When an isolated sheet of CdCa$_2$I$_6$ [C2/m] (3 layers) is calculated with r²SCAN+D3(BJ), the ionisation energy is 6.90 eV.
We ran DFT (PBEsol) on a (001)-oriented Tl$_2$CO$_3$ surface [C2/m] (6.4 Å film) and found that its ionisation energy is 5.42 eV.
We ran HSE06@PBE on an isolated sheet of Ga$_4$Se$_3$S [Cm] (1 layer) (remark: doubtful) and found that its ionisation energy is 6.41 eV.
When a (10$\bar{1}$0)-oriented BiSrNa surface [P$\bar{6}$2m] (14.4 Å film) is calculated with WC, the ionisation energy is 2.44 eV.
We ran HSE06 hybrid DFT on a (110) thin film of GaInAs$_2$ (about 8 Å thick) and found that its ionisation energy is 5.31 eV.
We ran r2SCAN meta-GGA on a (010)-oriented Nb$_2$FeO$_6$ surface [C2/m] (5.6 Å film) and found that its ionisation energy is 3.66 eV.
When a (001)-oriented SrTeO$_4$ surface [C2/c] (8.2 Å film) is calculated with HSE03, the ionisation energy is 6.66 eV.
We ran HSE06 hybrid DFT on the (010) surface of MgZnS2 [Pmc21] (20.3 Å film) and found that its ionisation energy is 6.75 eV.